crystal; space group; functional; remark; energy relative to the P3m1 phase [meV atom⁻¹]
ZrSSe; No. 186; MS2; doubtful: it includes the strain energy of another functional's geometry; 2.62